DFT results

Within PBEsol, MgZnSiS<sub>4</sub> (Imma) is found to have a cell volume per atom of 18.0 Å3/atom. stannic selenide (R-3m) (at 3 GPa) was studied in HSE06, where its computed minimum vertical band gap equals 0.894 eV. In experiments on SnSe2 (CdI2 type, P-3m1) at ambient pressure, the smallest direct gap is 1.62 eV (single crystal, 300 K, forbidden direct transitions, optical absorption edge). Within HISS, Sr2CaLaIr (P4/mmm) (remark: without LO-TO splitting) is found to have a maximum zone-center phonon frequency (no LO-TO splitting) of 140 cm⁻¹. Within PBEsol, Sb<sub>4</sub>Al<sub>3</sub>PAs<sub>6</sub> (R3m) (remark: doubtful: it relaxed to a cell whose proportions differ from the given one's by over 8%) is found to have a cell volume per atom of 27.8 Å3/atom. NiGaSn (F-43m) was studied in vdW-DF3-opt1, where its cell volume per atom equals 17.3 Å3/atom. Within r²SCAN0, mercuric molybdate (C2/c) is found to have a computed band gap of 4.58 eV. Within r2SCAN, Lu<sub>2</sub>SiSe (R-3m) is found to have a mean density of states in a window of roughly ±0.2 eV centred on E<sub>F</sub> of 0.162 states/eV per atom, an average electron speed at the Fermi level of 5.690 10⁵ m/s, a directionally averaged bare plasma frequency of 2.444 eV, a Drude ħω_p (ab-plane component) of 2.575 eV, a c-axis unscreened plasma energy of 2.160 eV and a product of resistivity and electron mean free path, averaged over directions of 51.25 10⁻¹⁶ Ω m². TiNbMo<sub>4</sub> (F-43m) was studied in MACE-MPA-0 (machine-learned potential) (remark: without LO-TO splitting), where its maximum zone-center phonon frequency (no LO-TO splitting) equals 237 cm⁻¹. Within HSE06, Sc<sub>2</sub>In<sub>2</sub>Al<sub>3</sub>N<sub>7</sub> (R3m) is found to have a computed band gap of 2.02 eV. Within r2SCAN, Hf<sub>3</sub>ZrCN<sub>2</sub> (I4mm) is found to have a phonon-limited in-plane resistivity ρ<sub>ab</sub> at room temperature of 41.25 micro-ohm cm, a phonon-limited resistivity along the c axis at room temperature of 35.70 micro-ohm cm, an EPC constant λ of 0.797 and an electronic mean free path ℓ at room temperature of 3.268 nm. Within PBEsol, NaIrSe<sub>2</sub> (P-3m1) is found to have a cell volume per atom of 20.4 Å3/atom. Within r2SCAN, NaAg<sub>4</sub>Br<sub>5</sub> (I4/mmm) is found to have a lowest optical-branch frequency at the BZ center (negative for an imaginary mode) of 21.41 cm⁻¹. RbNaLi<sub>2</sub>S<sub>2</sub> (P4mm) was studied in LDA, where its computed band gap equals 2.41 eV. Within PBEsol, Hf<sub>2</sub>Sn (I4/mmm) (using the Ti<sub>2</sub>Sn cell parameters) (remark: without LO-TO splitting) is found to have a maximum zone-center phonon frequency (no LO-TO splitting) of 202 cm⁻¹. HfPtGa (P-6m2) was studied in HSE06, where its cell volume per atom equals 17.0 Å3/atom. Au<sub>7</sub>Si (Fm-3m) was studied in HSE06, where its cell volume per atom equals 17.3 Å3/atom.